When a Si vacancy near the interface of SiO2 on Si(111) (7.8 Å into the Si from interface 2, at a site bonded to 4 Si) is calculated with HSE06 (remark: one site in one model; a nearby site is lower; a lower state of another sort isn't counted; this method missed its lab check), the effective correlation energy U_eff at charge state +1 is 0.07 eV, the effective correlation energy U_eff at charge state 0 is 0.83 eV and the effective correlation energy U_eff at charge state -1 is 0.20 eV. When a C atom (bonded to H and 2 C, and to Ti of the surface) of intact adsorbed (benzene)(1,3-cyclohexadiene)ruthenium on bare TiN(100) (coverage 0.86 per nm²) is calculated with PBEsol ΔSCF on r2SCAN+rVV10 geometries (remark: not checked against measurements; partly dissociated, with a bond stretched by over 18%), the core-level C 1s binding-energy shift (relative to C bonded to H, 2 C and Ru in gaseous Ru(C6H6)(chd), a mean over 6 such atoms, after adding the adsorbate-free surface's work function) is -2.97 eV. When O on P's site next to Si on Ga's site in zinc-blende GaP (F-43m) (charge 0, atom: O with 1 Si at 1.62 Å and 1 Ga at 1.97 Å, part of the defect) is calculated with PBEsol ΔSCF on r2SCAN geometries (remark: such values missed their lab check; one k-point can split like atoms by about 0.3 eV), the O 1s XPS chemical shift vs. O on the P site (q = +1) is -0.46 eV. We ran DD-r2SCAN on N on O's site next to Sc on Hf's site in HfO2 (Pca21) (in its lowest form at each charge) (remark: not checked against measurements) and found that its V_rel (q = +1, EF = VBM) is 4.4 Å3 and its relaxation volume for q = +1, EF at the CBM is 6.2 Å3. We ran r2SCAN with HSE06 band edges on vanadium (V, which isn't a vacancy) on Pb's site in tetragonal PbTiO3 (P4mm) (in the growth that favours it most, with chemical potentials relative to the elements of -2.75 eV for V and 0 eV for Pb) (remark: not checked against measurements) and found that its formation energy at the VBM for charge state +3 is -2.75 eV, its formation energy at the VBM for charge state +2 is -1.35 eV, its formation energy at the VBM for charge state +1 is -0.22 eV, its formation energy at the VBM for charge state 0 is 2.15 eV and its defect formation enthalpy with the Fermi energy at midgap is 1.31 eV. When Al_Zr-Al_Zr in ordered Hf0.5Zr0.5O2 (Pc) (polar orthorhombic phase, Hf and Zr in alternate (001) planes, charge -1, spin 1/2, about C1 symmetry, nucleus: O with 1 Al at 2.04 Å, 1 Zr at 2.04 Å, 1 Hf at 2.14 Å and 1 O at 2.24 Å, 2.24 Å from the atom with the most spin) is calculated with HSE06 (remark: this charge is never the stable one), the ¹⁷O principal hyperfine coupling constant (smallest in magnitude) is -24.1 MHz, the principal component of A(¹⁷O) with the second-largest magnitude is -24.9 MHz, the ¹⁷O A-tensor eigenvalue of largest magnitude is -131 MHz and the A_iso^core(¹⁷O) is 30.0 MHz. When H loss from Si3H8* to give SiH3SiHSiH3* and H* on the Si-terminated (10-12) facet of TaSi2 already carrying 11.8 Si adatoms per nm² (1.53 nm² cell) is calculated with RPBE//rev-vdW-DF2 (remark: it binds differently on the clean surface), the ETS(covered) − ETS(clean), both relative to the gas phase is 0.78 eV. We ran r2SCAN+rVV10 on w-ZnO:Be with Be at 8.33% of cation sites ((0001) film at +1% biaxial strain, one quasi-random Zn44Be4O48 cell) and found that its average internal cell parameter u, in units of c is 0.3847. We ran PBEsol (partly with r2SCAN force constants) + T-matrix and Boltzmann transport on the S_Sb defect in zincblende GaSb (F-43m) (charge +1, no free-carrier scattering, 1e20 defects/cm³) (remark: the same calculation in r2SCAN missed its lab check on dopants that give free carriers; the defect's scattering is probably a little low; the host's gap nearly or wholly closes in this functional) and found that its κ_lat at 300 K with the defect modeled as a pure force-constant perturbation is 24.2 W/m·K. When the Ge_Pb defect in antiferroelectric PbZrO3 (on the 4g site with 4 O neighbours at a mean 2.50 Å) is calculated with G0W0@r2SCAN + r2SCAN relaxation energies (remark: the host's gap is unsure; not converged with the cell's size; not checked against measurements), the (2+/0) transition level above the valence band is 1.79 eV. We ran r²SCAN on an O atom (bonded to 2 In and 2 Ga; 2.40 Å from the defect) at an O vacancy (charge 0; the missing O was bonded to 1 In, 2 Ga and 1 Zn; nearest metals Ga at 1.8 Å, In at 1.8 Å, Zn at 2.5 Å, Ga at 2.5 Å and Ga at 3.5 Å) in amorphous In-Ga-Zn oxide (In:Ga:Zn = 3:2:1) (remark: not checked against measurements; a learned potential made the glass; with the core hole its sign may differ) and found that its initial-state oxygen 1s core-electron binding energy minus its mean value in the film without defects is 1.09 eV and its O 1s BE shift (initial state only, same atom, defective minus pristine) is 0.48 eV. When the Sc_Sn defect in rutile SnO2 (charge +1, spin 1, about C2v symmetry, nucleus: Sn with 6 O at 2.01 to 2.18 Å, 2.18 Å from the atom with the most spin, mean of 2 alike) is calculated with PBEsol on HSE06 geometries (remark: not a gapped ground state in this method), the N↑ − N↓ in the atom's Voronoi cell is -0.006 electrons. When Cl loss from NbCl5* to give NbCl4* and Cl* on the Si-terminated (10-12) facet of NbSi2 already carrying 13.7 Si adatoms per nm² (1.53 nm² cell) is calculated with harmonic transition-state theory on optB88-vdW//rev-vdW-DF2 (remark: the same calculation in rev-vdW-DF2 missed its lab check on clean surfaces' barriers; a ligand has nearly left the adsorbed molecule; the layer has a lower arrangement that the search missed; the surface itself rearranges; may be too fast, as any rise to the separated fragments isn't counted), the base-10 logarithm of the forward reaction rate constant in s⁻¹ at 200 °C is 11.9, the base-10 logarithm of the forward reaction rate constant in s⁻¹ at 300 °C is 12.0 and the base-10 logarithm of the forward reaction rate constant in s⁻¹ at 400 °C is 12.1. We ran r2SCAN + Landauer transport on Cu at the Σ3 (111)[1-10] STGB in bcc W (interstitial, 1.44 solute atoms per nm²) (remark: this method missed its lab check on pure metals' clean boundaries; may not be converged) and found that its excess specific resistance relative to the clean boundary is -0.17 fΩ m², its specific resistance (resistance × area) is 1.30 fΩ m², its mean electron reflection probability is 52.3 % and its Landauer conductance per unit area is 0.4034 ×10¹⁵ S/m². When CaTiO3 perovskite, 4 Ca replaced by K and 4 Ti replaced by Nb, 8 formula units (one quasi-random cell, stress-free) is calculated with LDA (remark: not checked against measurements; the perovskite cell's tilts and polarity may come from its cation order), the relative energy ΔE referenced to 0.5 perovskite CaTiO3 and 0.5 perovskite KNbO3 is 177.6 meV per formula unit. When N diffusion along the Σ3 (110) twist grain boundary in bcc Mo is calculated with PBEsol (remark: the same calculation in r2SCAN missed its lab check), the barrier to interstitial diffusion of N along [1-12] is 1.69 eV and the barrier to interstitial diffusion of N along [1-1-1] is 1.68 eV.